DFT (r2SCAN) predicts that SnGa8In3 in No. 156 has an optical absorption per unit volume of a small spherical particle in water between 400 and 700 nm of 2.2 μm²/μm³ and an optical absorption per unit volume of a small spherical particle in water between 700 and 1350 nm of 0.62 μm²/μm³. DFT (r2SCAN) predicts that Y2NiAu3Ga4 in P-4m2 has a density of states at the Fermi energy including spin-orbit interaction of 0.49 per eV per atom. DFT (r2SCAN) gives K2NaYF6 in Fm-3m a formation energy of -3.6 eV per atom. DFT (r2SCAN) gives Al4Ga3Zn4 in No. 38 (remark: metallic, and in good metals electrons carry most of the heat) a ratio of bulk modulus to shear modulus of 4.36, a speed of sound (longitudinal) of 4.33 km s⁻¹, a transverse sound velocity of 1.81 km s⁻¹, an average speed of sound of 2.05 km s⁻¹, a Debye temp. of 240 K and a minimum lattice contribution to the thermal conductivity of 0.68 W/(m·K). DFT (r2SCAN) gives Mg2AgRbF6 in No. 123 an average Bader volume per Rb atom of 20.4 Å^3, an average Bader volume per Ag atom of 18.5 Å^3, an average Bader volume per Mg atom of 4.4 Å^3 and an average Bader volume per F atom of 13.1 Å^3. r2SCAN+rVV10 gives C33H24N4 in No. 1 a formation energy of 0.0 eV per atom. DFT (r2SCAN) gives NpScYO6 in No. 163 a convex hull distance ΔE_hull of 32 meV per atom, an E_coh of 6.78 eV per atom, a density ρ of 6.27 g cm⁻³ and a formation energy E_f calculated with spin–orbit coupling (SOC) of -3.530 eV per atom. DFT (r2SCAN) gives Al2Ga2Rh3 in No. 166 a volume per atom of 15 Å3/atom. DFT (r2SCAN) predicts that InPd2Y3 in No. 123 has an Y 4d PDOS per atom integrated over occupied states of 2.0, a centroid of the occupied Y 4d PDOS (EF = 0) of -2.26 eV, a Pd 4d PDOS per atom integrated over occupied states of 9.3, a centroid of the occupied Pd 4d PDOS (EF = 0) of -3.39 eV, an In 5s PDOS per atom integrated over occupied states of 1.2 and a centroid of the occupied In 5s PDOS (EF = 0) of -5.72 eV. r2SCAN+rVV10 gives C9H10BF3N3P in No. 4 a hole effective mass along a of 2.5 m_e and a mh* (∥ b) of 7.6 m_e. r2SCAN+U+rVV10 predicts that VYKCl6 in No. 163 has a vanadium site moment of 2.50 μB. r2SCAN shifted to the HSE06 gap predicts that Sn2Ni2TiZr in No. 6 has a 589 nm refractive index for polarization 38° off the c-axis of 4.51, a refractive index at 589 nm for light polarized at 18° to a of 4.67 and a RI at 589 nm (along b) of 4.71.